r²SCAN + spin-orbit coupling run on triclinic CuO8ScW2 [P-1, triclinic] (remark: The undoped crystal's own electrons and holes change the coefficient by 10 μV/K or more up to 10¹⁹ per cm³ at 900 K, and the second set's often at heavier doping and lower temperature too. Those values, of which some even have their sign reversed, hang on the gap, and on giving electrons and holes the same relaxation time. r2SCAN usually makes a gap too narrow. HSE06 gives these bands a gap of 2.08 eV) finished: relaxation-time-normalized electrical conductivity of the undoped crystal along its most conductive axis at 600 K = 0.00044 ×10¹⁸ per Ω m s, relaxation-time-normalized electrical conductivity of the undoped crystal along its most conductive axis at 900 K = 0.022 ×10¹⁸ per Ω m s, σ2/τ (undoped, 600 K) = 0.00024 ×10¹⁸ per Ω m s, σ2/τ (undoped, 900 K) = 0.012 ×10¹⁸ per Ω m s, undoped σ/τ along the least conducting axis at 600 K = 0.00018 ×10¹⁸ per Ω m s, undoped σ/τ along the least conducting axis at 900 K = 0.011 ×10¹⁸ per Ω m s
HSE06 run on TmSb [Fm-3m] finished: intrinsic conductivity per unit relaxation time (σ/τ) at T = 300 K = 120 ×10¹⁸ per Ω m s, intrinsic conductivity per unit relaxation time (σ/τ) at T = 600 K = 120 ×10¹⁸ per Ω m s, intrinsic conductivity per unit relaxation time (σ/τ) at T = 900 K = 120 ×10¹⁸ per Ω m s
r²SCAN + spin-orbit coupling run on cubic Ca2Sn [Fm-3m, cubic] (remark: The undoped crystal's own electrons and holes change the coefficient by 10 μV/K or more up to 10¹⁸ per cm³ at 600 K and up to 10²⁰ at 900 K, and the second set's often at heavier doping and lower temperature too. Those values, of which some even have their sign reversed, hang on the gap, and on giving electrons and holes the same relaxation time. r2SCAN usually makes a gap too narrow. HSE06 gives these bands a gap of 0.93 eV) finished: intrinsic conductivity per unit relaxation time (σ/τ) at T = 600 K = 0.0092 ×10¹⁸ per Ω m s, intrinsic conductivity per unit relaxation time (σ/τ) at T = 900 K = 0.22 ×10¹⁸ per Ω m s
r²SCAN + spin-orbit coupling run on In3AlSb4 [I-42m] (remark: The undoped crystal's own electrons and holes change the coefficient by 10 μV/K or more up to 10¹⁸ per cm³ at 600 K and up to 10¹⁹ at 900 K, and the second set's often at heavier doping and lower temperature too. Those values, of which some even have their sign reversed, hang on the gap, and on giving electrons and holes the same relaxation time. r2SCAN usually makes a gap too narrow. HSE06 gives these bands a gap of 0.64 eV) finished: intrinsic conductivity per unit relaxation time (σ/τ) at T = 300 K = 0.00047 ×10¹⁸ per Ω m s, intrinsic conductivity per unit relaxation time (σ/τ) at T = 600 K = 0.054 ×10¹⁸ per Ω m s, intrinsic conductivity per unit relaxation time (σ/τ) at T = 900 K = 0.32 ×10¹⁸ per Ω m s
HSE06 + spin-orbit coupling run on rhombohedral Cu2MgSe2 [R-3m, rhombohedral] finished: intrinsic conductivity per unit relaxation time (σ/τ) at T = 900 K = 0.0022 ×10¹⁸ per Ω m s
HSE06 + spin-orbit coupling run on ScCu4In [F-43m] finished: intrinsic conductivity per unit relaxation time (σ/τ) at T = 300 K = 38 ×10¹⁸ per Ω m s, intrinsic conductivity per unit relaxation time (σ/τ) at T = 600 K = 44 ×10¹⁸ per Ω m s, intrinsic conductivity per unit relaxation time (σ/τ) at T = 900 K = 54 ×10¹⁸ per Ω m s
r²SCAN + spin-orbit coupling run on defect chalcopyrite Ga2Te4Zn [I-4, tetragonal] finished: a-axis electrical conductivity per relaxation time σ/τ of the undoped material at 600 K = 6e-05 ×10¹⁸ per Ω m s, a-axis electrical conductivity per relaxation time σ/τ of the undoped material at 900 K = 0.0056 ×10¹⁸ per Ω m s, relaxation-time-normalized electrical conductivity of the undoped crystal parallel to the c axis at 600 K = 6.1e-05 ×10¹⁸ per Ω m s, relaxation-time-normalized electrical conductivity of the undoped crystal parallel to the c axis at 900 K = 0.0053 ×10¹⁸ per Ω m s
r²SCAN + spin-orbit coupling run on orthorhombic Cu3In4N5Sr8 [Immm, orthorhombic] (remark: The undoped crystal's own electrons and holes change the coefficient by 10 μV/K or more up to 10²⁰ per cm³ at 300 K, up to 10²⁰ at 600 K and up to 10²¹ at 900 K, and the second set's often at heavier doping and lower temperature too. Those values, of which some even have their sign reversed, hang on the overlap, and on giving electrons and holes the same relaxation time. r2SCAN can close a real gap) finished: intrinsic conductivity per unit relaxation time (σ/τ) at T = 300 K = 83 ×10¹⁸ per Ω m s, intrinsic conductivity per unit relaxation time (σ/τ) at T = 600 K = 89 ×10¹⁸ per Ω m s, intrinsic conductivity per unit relaxation time (σ/τ) at T = 900 K = 93 ×10¹⁸ per Ω m s
r²SCAN + spin-orbit coupling run on hexagonal GeLiNd [P-62m, hexagonal] (remark: The undoped crystal's own electrons and holes change the coefficient by 10 μV/K or more up to 10²⁰ per cm³ at 300 K, up to 10²⁰ at 600 K and up to 10²¹ at 900 K, and the second set's often at heavier doping and lower temperature too. Those values, of which some even have their sign reversed, hang on the overlap, and on giving electrons and holes the same relaxation time. r2SCAN can close a real gap. In the DFT code and without spin-orbit coupling, HSE06 gives these bands no gap) finished: intrinsic conductivity per unit relaxation time (σ/τ) at T = 300 K = 5.2 ×10¹⁸ per Ω m s, intrinsic conductivity per unit relaxation time (σ/τ) at T = 600 K = 11 ×10¹⁸ per Ω m s, intrinsic conductivity per unit relaxation time (σ/τ) at T = 900 K = 16 ×10¹⁸ per Ω m s
r²SCAN + spin-orbit coupling run on tetragonal Bi4Pd4Zr3 [I-42m, tetragonal] (remark: The undoped crystal's own electrons and holes change the coefficient by 10 μV/K or more up to 10¹⁹ per cm³ at 600 K and up to 10²⁰ at 900 K, and the second set's often at heavier doping and lower temperature too. Those values, of which some even have their sign reversed, hang on the gap, and on giving electrons and holes the same relaxation time. HSE06 gives these bands a gap of 0.54 eV) finished: intrinsic conductivity per unit relaxation time (σ/τ) at T = 300 K = 0.00044 ×10¹⁸ per Ω m s, intrinsic conductivity per unit relaxation time (σ/τ) at T = 600 K = 0.081 ×10¹⁸ per Ω m s, intrinsic conductivity per unit relaxation time (σ/τ) at T = 900 K = 0.64 ×10¹⁸ per Ω m s
r²SCAN + spin-orbit coupling run on BaCu3InS4 [Ama2] (remark: The undoped crystal's own electrons and holes change the coefficient by 10 μV/K or more up to 10¹⁸ per cm³ at 900 K, and the second set's often at heavier doping and lower temperature too. Those values hang on the gap, and on giving electrons and holes the same relaxation time. r2SCAN usually makes a gap too narrow. HSE06 gives these bands a gap of 2.03 eV) finished: intrinsic conductivity per unit relaxation time (σ/τ) at T = 600 K = 9.4e-05 ×10¹⁸ per Ω m s, intrinsic conductivity per unit relaxation time (σ/τ) at T = 900 K = 0.0068 ×10¹⁸ per Ω m s
r²SCAN + spin-orbit coupling run on SeS [C2] finished: relaxation-time-normalized electrical conductivity of the undoped crystal along its most conductive axis at 900 K = 0.0016 ×10¹⁸ per Ω m s, σ2/τ (undoped, 900 K) = 0.00070 ×10¹⁸ per Ω m s, undoped σ/τ along the least conducting axis at 900 K = 0.00038 ×10¹⁸ per Ω m s
r²SCAN + spin-orbit coupling run on wurtzite InAs [P63mc] (remark: The undoped crystal's own electrons and holes change the coefficient by 10 μV/K or more up to 10¹⁸ per cm³ at 300 K, up to 10¹⁹ at 600 K and up to 10¹⁹ at 900 K, and the second set's often at heavier doping and lower temperature too. Those values, of which some even have their sign reversed, hang on the gap, and on giving electrons and holes the same relaxation time. r2SCAN usually makes a gap too narrow. HSE06 gives these bands a gap of 0.36 eV) finished: a-axis electrical conductivity per relaxation time σ/τ of the undoped material at 300 K = 0.093 ×10¹⁸ per Ω m s, a-axis electrical conductivity per relaxation time σ/τ of the undoped material at 600 K = 0.56 ×10¹⁸ per Ω m s, a-axis electrical conductivity per relaxation time σ/τ of the undoped material at 900 K = 1.3 ×10¹⁸ per Ω m s, relaxation-time-normalized electrical conductivity of the undoped crystal parallel to the c axis at 300 K = 0.083 ×10¹⁸ per Ω m s, relaxation-time-normalized electrical conductivity of the undoped crystal parallel to the c axis at 600 K = 0.54 ×10¹⁸ per Ω m s, relaxation-time-normalized electrical conductivity of the undoped crystal parallel to the c axis at 900 K = 1.3 ×10¹⁸ per Ω m s
HSE06 + spin-orbit coupling run on rhombohedral AlSeSn [R-3m, rhombohedral] finished: a-axis electrical conductivity per relaxation time σ/τ of the undoped material at 300 K = 51 ×10¹⁸ per Ω m s, a-axis electrical conductivity per relaxation time σ/τ of the undoped material at 600 K = 68 ×10¹⁸ per Ω m s, a-axis electrical conductivity per relaxation time σ/τ of the undoped material at 900 K = 80 ×10¹⁸ per Ω m s, relaxation-time-normalized electrical conductivity of the undoped crystal parallel to the c axis at 300 K = 8.7 ×10¹⁸ per Ω m s, relaxation-time-normalized electrical conductivity of the undoped crystal parallel to the c axis at 600 K = 9.6 ×10¹⁸ per Ω m s, relaxation-time-normalized electrical conductivity of the undoped crystal parallel to the c axis at 900 K = 10 ×10¹⁸ per Ω m s
r²SCAN + spin-orbit coupling run on BaAuSb [P63/mmc] (remark: The undoped crystal's own electrons and holes change the coefficient by 10 μV/K or more up to 10²⁰ per cm³ at 300 K, up to 10²⁰ at 600 K and up to 10²⁰ at 900 K, and the second set's often at heavier doping and lower temperature too. Those values, of which some even have their sign reversed, hang on the overlap, and on giving electrons and holes the same relaxation time. r2SCAN can close a real gap) finished: a-axis electrical conductivity per relaxation time σ/τ of the undoped material at 300 K = 22 ×10¹⁸ per Ω m s, a-axis electrical conductivity per relaxation time σ/τ of the undoped material at 600 K = 26 ×10¹⁸ per Ω m s, a-axis electrical conductivity per relaxation time σ/τ of the undoped material at 900 K = 31 ×10¹⁸ per Ω m s, relaxation-time-normalized electrical conductivity of the undoped crystal parallel to the c axis at 300 K = 1.6 ×10¹⁸ per Ω m s, relaxation-time-normalized electrical conductivity of the undoped crystal parallel to the c axis at 600 K = 2.1 ×10¹⁸ per Ω m s, relaxation-time-normalized electrical conductivity of the undoped crystal parallel to the c axis at 900 K = 2.9 ×10¹⁸ per Ω m s
r²SCAN + spin-orbit coupling run on hexagonal AuGaHf [P-6m2, hexagonal] (remark: The undoped crystal's own electrons and holes change the coefficient by 10 μV/K or more up to 10²¹ per cm³ at 300 K, up to 10²¹ at 600 K and up to 10²¹ at 900 K, and the second set's often at heavier doping and lower temperature too. Those values, of which some even have their sign reversed, hang on the overlap, and on giving electrons and holes the same relaxation time. HSE06 gives these bands no gap) finished: intrinsic conductivity per unit relaxation time (σ/τ) at T = 300 K = 110 ×10¹⁸ per Ω m s, intrinsic conductivity per unit relaxation time (σ/τ) at T = 600 K = 110 ×10¹⁸ per Ω m s, intrinsic conductivity per unit relaxation time (σ/τ) at T = 900 K = 110 ×10¹⁸ per Ω m s